Calculated properties

HSE06 run on a Si vacancy near the interface of SiO2 on Si(110), 6.7 Å into the Si from interface 1, at a site bonded to 4 Si (remark: one site in one model; one charge is only metastable; a nearby site is lower; a lower state of another sort isn't counted; this method missed its lab check) finished: +2/+1 trap level above the silicon valence band edge = -0.25 eV, E_CBM(Si) − ε(+2/+1) = 1.38 eV, ε(+2/+1) − E_VBM, a-SiO2 = 3.30 eV, energy from the +2/+1 transition level up to the amorphous SiO2 CBM = 4.17 eV